With r2SCAN with HSE06 band edges, we obtain for Ru on Y's site in rhombohedral YOF (R-3m) (remark: such peaks were too low in GaN) a PL peak position for radiative hole capture by the -1 charge state of 2.53 eV. Calculations on Cl on N's site in ScAl7N8 (Cm) (an ordered alloy, on the 2a site with 4 Al neighbours at a mean 1.94 Å) with r2SCAN with HSE06 band edges + a polaron self-interaction correction (remark: a charge may not be stable; such peaks were too low in GaN) yield a PL peak position for radiative hole capture by the +1 charge state of 3.90 eV. With r2SCAN+rVV10 with HSE06 band edges, we obtain for a Mn-on-Mo substitution (MnMo) in 2H-MoS2 (remark: such peaks were too low in GaN; this method missed its lab check on levels) a PL peak position for radiative hole capture by the -1 charge state of 0.77 eV. Calculations on an In-on-Si substitution (InSi) in zircon-type HfSiO4 with r2SCAN with HSE06 band edges + a polaron self-interaction correction (remark: such peaks were too low in GaN; this method missed its lab check on levels) yield a PL band maximum ħω_max for radiative capture of a CBM electron in charge state 0 of 4.52 eV. With r2SCAN with HSE06 band edges, we obtain for a Ni-on-Hf substitution (NiHf) in monoclinic HfO2 (remark: such peaks were too low in GaN; this method missed its lab check on levels) a PL band maximum ħω_max for radiative capture of a CBM electron in charge state -1 of 2.79 eV. Calculations on a Pt-on-In substitution (PtIn) in indium phosphide InP with r2SCAN+rVV10 with HSE06 band edges (remark: such peaks were too low in GaN) yield a PL peak position for radiative hole capture by the -1 charge state of 0.72 eV. With r2SCAN with HSE06 band edges, we obtain for O on a lattice site (OSi) in Si (remark: a less sure level; such peaks were too low in GaN) a PL peak position for radiative hole capture by the -1 charge state of 0.72 eV. Calculations on a Ga-on-Ti substitution (GaTi) in rhombohedral BaTiO3 with r2SCAN with HSE06 band edges + a polaron self-interaction correction (remark: a charge may not be stable; such peaks were too low in GaN; this method missed its lab check on levels) yield a PL band maximum ħω_max for radiative capture of a CBM electron in charge state 0 of 2.55 eV. Calculations on Bi on B's site in h-BN (P63/mmc) with r2SCAN+rVV10 with HSE06 band edges (remark: such peaks were too low in GaN) yield a PL peak position for radiative hole capture by the -2 charge state of 4.00 eV. With r2SCAN with HSE06 band edges, we obtain for P on Be's site in wurtzite BeO (P63mc) (remark: an unsure finite-size correction; such peaks were too low in GaN) a PL peak position for radiative hole capture by the +2 charge state of 1.79 eV. With r2SCAN with HSE06 band edges, we obtain for a H-on-N substitution (HN) in α-Si3N4 (P31c) (2a site, CN = 3 (Si), d_avg = 1.73 Å) (remark: a charge may not be stable; such peaks were too low in GaN) a PL peak position for radiative hole capture by the -1 charge state of 3.19 eV. With r2SCAN with HSE06 band edges, we obtain for a Mn-on-Si substitution (MnSi) in zinc blende GeSi (remark: such peaks were too low in GaN; this method missed its lab check on levels) a PL peak position for radiative hole capture by the -1 charge state of 0.48 eV. With r2SCAN with HSE06 band edges, we obtain for a Sn-on-C substitution (SnC) in monoclinic B4C (Cm) (2a site, CN = 6 (B), d_avg = 1.74 Å) (remark: such peaks were too low in GaN) a PL peak position for radiative hole capture by the -2 charge state of 2.87 eV. Calculations on Cr on Sc's site in cubic Sc2O3 (Ia-3) (on the 8a site with 6 O neighbours at a mean 2.12 Å) with r2SCAN with HSE06 band edges (remark: such peaks were too low in GaN; this method missed its lab check on levels) yield a PL band maximum ħω_max for radiative capture of a CBM electron in charge state +1 of 3.05 eV. Calculations on a Co-on-Al substitution (CoAl) in monoclinic gallium aluminum nitride GaAl7N8 (Cm) (atomically ordered alloy, substitution at the 2a Wyckoff site, 4 neighbouring N atoms, average site–N distance 1.90 Å) with r2SCAN with HSE06 band edges (remark: such peaks were too low in GaN; this method missed its lab check on levels) yield a PL band maximum ħω_max for radiative capture of a CBM electron in charge state 0 of 2.27 eV. Calculations on a Ni-on-Si substitution (NiSi) in sinoite (Si2ON2) with r2SCAN with HSE06 band edges (remark: such peaks were too low in GaN; this method missed its lab check on levels) yield a PL peak position for radiative hole capture by the -2 charge state of 2.97 eV. With r2SCAN+rVV10 with HSE06 band edges, we obtain for the Mg interstitial (Mg_i) in aluminum antimonide AlSb (remark: a lower state may be missing; the guest may have taken a host atom's site; such peaks were too low in GaN) a PL peak position for radiative hole capture by the 0 charge state of 0.44 eV. With r2SCAN with HSE06 band edges + a polaron self-interaction correction, we obtain for a Ta-on-Ge substitution (TaGe) in argutite (GeO2) (remark: such peaks were too low in GaN; this method missed its lab check on levels) a PL peak position for radiative hole capture by the 0 charge state of 2.52 eV. With r2SCAN with HSE06 band edges + a polaron self-interaction correction, we obtain for a Li-on-Mg substitution (LiMg) in MgAl2O4 spinel (remark: such peaks were too low in GaN; this method missed its lab check on levels) a PL band maximum ħω_max for radiative capture of a CBM electron in charge state 0 of 3.84 eV. With r2SCAN+rVV10 with HSE06 band edges, we obtain for Mo on Ga's site in zinc-blende GaSb (F-43m) (remark: an unsure finite-size correction; such peaks were too low in GaN) a PL band maximum ħω_max for radiative capture of a CBM electron in charge state +1 of 0.32 eV. Calculations on the Mo interstitial (Mo_i) in 3R-InSe with r2SCAN+rVV10 with HSE06 band edges (remark: a lower state may be missing; such peaks were too low in GaN) yield a PL peak position for radiative hole capture by the +1 charge state of 0.56 eV. With r2SCAN with HSE06 band edges, we obtain for a Ce-on-Si substitution (CeSi) in low quartz (SiO2) (remark: such peaks were too low in GaN; not checked against measurements) a PL peak position for radiative hole capture by the -1 charge state of 4.07 eV. Calculations on a K-on-Al substitution (KAl) in monoclinic indium aluminum nitride InAl7N8 (Cm) (atomically ordered alloy, substitution at the 2a Wyckoff site, 4 neighbouring N atoms, average site–N distance 1.91 Å) with r2SCAN with HSE06 band edges + a polaron self-interaction correction (remark: a lower state may be missing; such peaks were too low in GaN) yield a PL band maximum ħω_max for radiative capture of a CBM electron in charge state -1 of 1.52 eV. Calculations on Y on C's site in 4H-SiC (P63mc) (on the 2a site with 4 Si neighbours at a mean 1.89 Å) with r2SCAN with HSE06 band edges (remark: such peaks were too low in GaN; this method missed its lab check on levels) yield a PL peak position for radiative hole capture by the -1 charge state of 2.34 eV.